Simulation summary

At the DD-PBE0 level, diffusion of the pair of substitutional Si and a vacancy on Hf sites along the (100) twin boundary in monoclinic HfO2 (charge -4) (remark: the same calculation in r2SCAN missed its lab check; no finite-size charge correction) shows an energy barrier to migration along [010] of 4.29 eV, an energy barrier to migration along [001] of 4.06 eV and a lowest-direction migration energy relative to bulk of -0.22 eV.
According to HSE, Pd$_{i}$ migration in sinoite (Si$_2$N$_2$O) (path: the lowest for long-range travel along one line, charge +1) (remark: not checked against measurements) has a diffusion barrier of 0.29 eV.
At the PBEsol on r2SCAN geometries level, Cd migration by the interstitial mechanism in TiN (Fm-3m) (remark: not checked against measurements) shows an activation energy for migration in three dimensions of 0.55 eV and a dissolution energy of Cd at the rate-limiting saddle point (reference: bulk cadmium) of 14.79 eV.
According to optB86b-vdW on r2SCAN geometries, vacancy-mediated yttrium diffusion in hexagonal NbSi$_2$ (P6$_2$22, No. 180) (occupying the Nb lattice site, associated with a missing Nb atom) (remark: not checked against measurements; an upper bound; activation energies built on it missed their lab check) has an activation energy for migration in the [001] direction of 4.58 eV, an upper bound on the 3D migration barrier of 4.81 eV and a peak energy of the highest impurity–vacancy exchange step, measured from the most strongly bound impurity–vacancy pair of 4.18 eV.
At the GGA-PBEsol level, Ti migration by the interstitial mechanism in zinc-blende InP (F-43m) (path: the lowest for long-range travel, charge +4) shows a diffusion barrier of 2.10 eV.
At the HSE level, In migration by the interstitial mechanism in HfSiO4 (I41/amd) (path: the lowest for long-range travel along one line, charge +1) (remark: not checked against measurements) shows a diffusion barrier of 0.20 eV.
At the r²SCAN level, vacancy-mediated rhodium diffusion in cubic HfC (Fm$\bar{3}$m, No. 225) (occupying the C lattice site, associated with a missing C atom) (remark: not checked against measurements; activation energies built on it missed their lab check) shows an activation energy for migration in three dimensions of 3.30 eV and a peak energy of the highest impurity–vacancy exchange step, measured from the most strongly bound impurity–vacancy pair of 1.16 eV.
According to r²SCAN, diffusion of the pair of substitutional S and a vacancy on Ir sites along the Σ5 (310)[001] symmetric tilt grain boundary in CsCl-type IrAl (remark: not checked against measurements; a lower path may exist) has an energy barrier to migration along [001] of 2.57 eV.
At the RPBE level, diffusion of the pair of substitutional Si and a vacancy on Ni sites along the coincidence interface of NiAl(110) with Si-terminated 3C-SiC(111) (surface cell ratio 10:14, misorientation 10.9°, ε1 = 1.4% and ε2 = -0.6% in SiC) (remark: the same calculation in r2SCAN missed its lab check; an idealized interface; a path might leave an antisite behind) shows an energy barrier to migration along [001] of 2.97 eV and an energy barrier to migration along [1$\bar{1}$0] of 2.84 eV.
At the r²SCAN level, Mg migration by the interstitial mechanism in Ti3SiC2 (P63/mmc) (remark: not checked against measurements; a lower, disordered structure isn't counted) shows a migration barrier within the (001) plane of 0.22 eV and a dissolution energy of Mg at the rate-limiting saddle point (reference: bulk magnesium) of 2.65 eV.
At the PBEsol on r2SCAN geometries level, vacancy-mediated antimony diffusion in cubic Au (Fm$\bar{3}$m, No. 225) (occupying the Au lattice site, associated with a missing Au atom) (remark: not checked against measurements) shows an activation energy for migration in three dimensions of 0.74 eV, a peak energy of the highest impurity–vacancy exchange step, measured from the most strongly bound impurity–vacancy pair of 0.53 eV and a vacancy–solute binding energy, positive for attraction of 0.21 eV.
At the GGA-PBEsol level, diffusion of the pair of substitutional B and a vacancy on Si sites along the (101) twin boundary in C54 TiSi2 (with a the shortest axis and c the longest) (remark: not checked against measurements) shows an energy barrier to migration along [010] of 2.05 eV, an energy barrier to migration along [$\bar{1}$01] of 1.61 eV, a lowest-direction migration energy relative to bulk of 0.64 eV and a migration barrier in the easiest direction minus the bulk's, plus the segregation energy of -0.94 eV.
According to PBEsol on r2SCAN geometries, Na$_{i}$ migration in hexagonal Pd$_2$Si (P$\bar{6}$2m, No. 189) (remark: not checked against measurements) has an activation energy for migration in the [001] direction of 2.65 eV and a dissolution energy of Na at the rate-limiting saddle point (reference: bulk sodium) of 4.17 eV.
At the PBEsol on r2SCAN geometries level, Na$_{i}$ migration in hexagonal V$_2$AlC (P6$_3$/mmc, No. 194) (remark: not checked against measurements) shows a migration barrier within the (001) plane of 0.14 eV, an upper bound on the 3D migration barrier of 5.87 eV and a dissolution energy of Na at the rate-limiting saddle point (reference: bulk sodium) of 6.44 eV.
At the PBEsol on r2SCAN geometries level, Ir migration by the vacancy mechanism in MoSi2 (I4/mmm) (starting from Ir on Si's site and a vacancy of Si, whose lowest pair has Ir moved to Mo's site) (remark: not checked against measurements; an upper bound; activation energies built on it missed their lab check) shows a migration barrier within the (001) plane of 1.28 eV and an upper bound on the 3D migration barrier of 3.50 eV.
At the GGA-PBEsol level, diffusion of the pair of substitutional Si and a vacancy on Rh sites along the Σ3 (112)[1$\bar{1}$0] symmetric tilt grain boundary in CsCl-type RhAl (remark: not checked against measurements; the defect's lowest form includes an antisite, and might come apart; a path might leave an antisite behind) shows an energy barrier to migration along [1$\bar{1}$0] of 3.57 eV, an energy barrier to migration along [11$\bar{1}$] of 3.74 eV, a lowest-direction migration energy relative to bulk of 0.12 eV and a migration barrier in the easiest direction minus the bulk's, plus the segregation energy of -1.50 eV.